Within ωB97M-V/SMD//B3LYP-D4, H3O⁺-mediated Si–N hydrolysis in the SiN_x cluster model SiF3-NHSiH3 in aqueous acid (no added explicit water, 1 mol L⁻¹ etchant, associative reaction path) (remark: this method missed its lab check; with so few waters the separated reactants lie too high, so the etchant seems too reactive) is found to have a ΔG_RC relative to isolated reactants (T = 25 °C) of 20.8 kJ/mol, a Gibbs free energy of the first transition state (Si-O bond formation) relative to the separated reactants at 25 °C of 25.2 kJ/mol, a G_rel of the intermediate (adduct, 25 °C, separated reactants as reference) of -14.0 kJ/mol, a free energy of the second transition state (Si–N bond breaking and hydrogen transfer) with respect to the isolated reactants at 25 °C of 76.7 kJ/mol and a ΔG(separated reactants → product complex) at 25 °C of -76.7 kJ/mol.
hydrolysis of the Si–N bond in the silicon nitride cluster model Si(NH2)2(OH)-NHSiH3 by water in aqueous solution (microsolvated by 6 additional waters, in pure water, associative channel) was studied in r2SCAN-D4/SMD//B3LYP-D4 (remark: this method missed its lab check), where its ΔG_RC relative to isolated reactants (T = 25 °C) equals 2.0 kJ/mol, its relative free energy ΔG of the adduct IM1 at 25 °C (separated reactants taken as zero) equals 30.6 kJ/mol, its relative Gibbs energy of the adduct INT2 (25 °C, separated reactants as zero) equals 27.2 kJ/mol, its free energy of adduct intermediate IM3 with respect to the isolated reactants at 25 °C equals -19.5 kJ/mol, its Gibbs free energy of the fourth transition state (H transfer) relative to the separated reactants at 25 °C equals 6.8 kJ/mol and its Gibbs free energy of the fourth intermediate (adduct) relative to the separated reactants at 25 °C equals 5.9 kJ/mol.
the aqueous cleavage of the Ge-Ge bond of Ge(OH)3-GeH3 (a cluster model of germanium) by F⁻ with NH4⁺ (3 further explicit waters, etchant at 1 mol/L, its parts already together, associative path) was studied in ωB97M-V/SMD//B3LYP-D4 (remark: this method missed its lab check), where its ΔG_RC relative to isolated reactants (T = 25 °C) equals 23.0 kJ/mol, its Gibbs free energy of the first transition state (Ge-F bond formation) relative to the separated reactants at 25 °C equals 30.3 kJ/mol, its relative free energy ΔG of the adduct IM1 at 25 °C (separated reactants taken as zero) equals 28.0 kJ/mol, its Gibbs energy change from the separated reactants to transition state 2 (Ge–Ge bond scission) at 25 °C equals 128.5 kJ/mol, its G(INT2) − G(separated reactants) at 25 °C (bond broken, new group on the center) equals 123.4 kJ/mol and its free energy of the H-transfer transition state TS3 relative to the isolated reactants at 25 °C equals 133.6 kJ/mol.
Si-O bond breaking by H3PO4(aq) in SiO2 modeled as a Si(OH)F2-OSiH3 cluster (plus 4 explicit H2O, etchant conc. 1 M, proceeding associatively) was studied in PBE0-D3(BJ)/SMD//B3LYP-D4 (remark: this method missed its lab check), where its ΔG_RC relative to isolated reactants (T = 25 °C) equals 7.9 kJ/mol, its Gibbs free energy of the first transition state (Si-O bond formation) relative to the separated reactants at 25 °C equals 33.3 kJ/mol, its relative free energy ΔG of the adduct IM1 at 25 °C (separated reactants taken as zero) equals 13.2 kJ/mol, its relative Gibbs energy of the adduct INT2 (25 °C, separated reactants as zero) equals 38.0 kJ/mol, its Gibbs free energy of TS3 (Si-O bond cleavage) relative to the separated reactants at 25 °C equals 49.3 kJ/mol and its ΔG(separated reactants → product complex) at 25 °C equals 25.6 kJ/mol.
Within PBE0-D3(BJ)/SMD//B3LYP-D4, Si–Ge bond oxidation by aqueous H2O2/HCl in the Si(GeH3)3-GeH3 cluster model of SiGe (1 mol dm⁻³ preassociated etchant, 3 further water molecules treated explicitly, oxidation in one elementary step) (remark: this method missed its lab check) is found to have a ΔG_RC relative to isolated reactants (T = 25 °C) of 25.9 kJ/mol, a Gibbs energy of the transition state relative to the separated reactants (Si-O forms, Ge-O forms, Si-Ge breaks, O-O breaks and 2 H transfers, 25 °C) of 135.0 kJ/mol and a ΔG(separated reactants → product complex) at 25 °C of -369.8 kJ/mol.
the aqueous InF2(H2O)-OIn(OH)2(H2O) + H2O2 reaction (In–O cleaved, etchant O–O bond preserved, In2O3 cluster model) (3 additional explicit H₂O, etchant at 1 mol L⁻¹, path starting with binding of the new group at the metal center) was studied in PBE0-D3(BJ)/SMD//B3LYP-D4 (remark: this method missed its lab check; includes the metal's uptake of water; the metal may hold too few waters; forms with a further bridge, which can be much lower, were left out), where its ΔG_RC relative to isolated reactants (T = 25 °C) equals -56.1 kJ/mol, its Gibbs free energy of the first transition state (In-O bond formation) relative to the separated reactants at 25 °C equals -28.1 kJ/mol, its Gibbs energy change at 25 °C from the separated reactants to the first intermediate (bond uncleaved, metal bearing a new group other than water) equals -52.5 kJ/mol, its relative free energy of the bond-intact second intermediate bearing a new non-aqua ligand on the metal (25 °C, sum of isolated reactants set to zero) equals -50.7 kJ/mol and its ΔG(separated reactants → product complex) at 25 °C equals -31.3 kJ/mol.
the aqueous cleavage of the Si-N bond of Si(OSiH3)(NH2)2-NHSiH3 (a cluster model of silicon oxynitride) by HF2⁻ with NH4⁺ (3 further explicit waters, etchant at 1 mol/L, its parts already together, associative path) was studied in ωB97M-V/C-PCM//B3LYP-D4 (remark: this method missed its lab check), where its ΔG_RC relative to isolated reactants (T = 25 °C) equals 38.2 kJ/mol, its Gibbs free energy of the first transition state (Si-F bond formation) relative to the separated reactants at 25 °C equals 43.4 kJ/mol, its relative free energy ΔG of the adduct IM1 at 25 °C (separated reactants taken as zero) equals -23.5 kJ/mol, its free energy of the second transition state (2 hydrogen transfers) with respect to the isolated reactants at 25 °C equals 13.4 kJ/mol, its relative Gibbs energy of the adduct INT2 (25 °C, separated reactants as zero) equals -14.2 kJ/mol and its G_rel of the 3rd TS (Si-F bond-forming step, T = 25 °C, zero at separated reactants) equals 15.7 kJ/mol.
Within ωB97M-V/SMD//B3LYP-D4, the aqueous reaction of water with the SiGe model cluster Si(GeH3)(OH)2-GeH3 that breaks the Si–Ge bond (1 further explicit water, in pure water, direct path with no adduct) (remark: this method missed its lab check) is found to have a ΔG_RC relative to isolated reactants (T = 25 °C) of 12.3 kJ/mol, a ΔG(separated reactants → TS1) at 25 °C for Si–Ge cleavage with Si–O formation and H transfer of 87.5 kJ/mol, a ΔG(INT) relative to isolated reactants (bond cleaved, new group on central atom, T = 25 °C) of 81.2 kJ/mol, a Gibbs free energy change from the isolated reactants to the second transition state (hydrogen transfer) at 25 °C of 81.7 kJ/mol and a ΔG(separated reactants → product complex) at 25 °C of -83.3 kJ/mol.
Within r2SCAN-D4/SMD//B3LYP-D4, the splitting of the silicon model compound Si(SiH3)(OH)2-SiH3 at the Si-Si bond by the OH⁻ anion in water (plus 6 explicit H2O, etchant conc. 1 M, proceeding associatively) (remark: this method missed its lab check) is found to have a ΔG_RC relative to isolated reactants (T = 25 °C) of -30.3 kJ/mol, a free energy of TS1 with respect to the isolated reactants at 25 °C (Si–O formation with 2 H transfers) of 26.4 kJ/mol, a relative free energy ΔG of the adduct IM1 at 25 °C (separated reactants taken as zero) of 4.6 kJ/mol, a Gibbs energy change from the separated reactants to transition state 2 (Si–Si bond scission) at 25 °C of 12.5 kJ/mol, a G(INT2) − G(separated reactants) at 25 °C (bond broken, new group on the center) of -21.3 kJ/mol and a free energy of the H-transfer transition state TS3 relative to the isolated reactants at 25 °C of -26.1 kJ/mol.
Within ωB97M-V/SMD//B3LYP-D4, the Ge–Ge bond-breaking reaction of NH4⁺/HF2⁻ with GeH(GeH3)(OH)-GeH3, a cluster model for germanium, in water (with 3 extra waters treated explicitly, 1 mol L⁻¹ preassembled etchant, direct pathway involving no adduct) (remark: this method missed its lab check) is found to have a ΔG_RC relative to isolated reactants (T = 25 °C) of 23.5 kJ/mol, a free-energy level of the transition state relative to the separated reactants, Ge-F bond making with Ge-Ge scission and H transfer, 25 °C of 137.0 kJ/mol and a ΔG(separated reactants → product complex) at 25 °C of 1.5 kJ/mol.
the aqueous cleavage of the Si-N bond of Si(NH2)F2-NHSiH3 (a cluster model of silicon nitride) by H2F3⁻ (3 further explicit waters, etchant at 1 mol/L, associative path) was studied in ωB97M-V/C-PCM//B3LYP-D4 (remark: this method missed its lab check), where its ΔG_RC relative to isolated reactants (T = 25 °C) equals 33.2 kJ/mol, its relative Gibbs energy of TS1 (Si-F bond forming and H transfer, 25 °C, separated reactants taken as zero) equals 44.5 kJ/mol, its relative free energy ΔG of the adduct IM1 at 25 °C (separated reactants taken as zero) equals 12.9 kJ/mol, its free energy of the second transition state (3 hydrogen transfers) with respect to the isolated reactants at 25 °C equals 25.4 kJ/mol, its relative Gibbs energy of the adduct INT2 (25 °C, separated reactants as zero) equals -39.4 kJ/mol and its G_rel of the 3rd TS (Si-O bond-forming step, T = 25 °C, zero at separated reactants) equals -9.3 kJ/mol.
the aqueous cleavage of the Si-H bond of SiH2(NH2)-H (a cluster model of hydrogen-rich nitride or polysilazane) by water (microsolvated by 3 additional waters, in pure water, associative channel) was studied in r2SCAN-D4/SMD//B3LYP-D4 (remark: this method missed its lab check), where its ΔG_RC relative to isolated reactants (T = 25 °C) equals 11.5 kJ/mol, its free energy of TS1 with respect to the isolated reactants at 25 °C (Si–O formation with 4 H transfers) equals 53.6 kJ/mol, its G_rel of the intermediate (adduct, 25 °C, separated reactants as reference) equals -15.6 kJ/mol, its relative Gibbs free energy of transition state 2 at 25 °C (Si–H bond cleavage plus 2 H transfers, separated reactants = 0) equals 62.9 kJ/mol and its ΔG(separated reactants → product complex) at 25 °C equals -99.0 kJ/mol.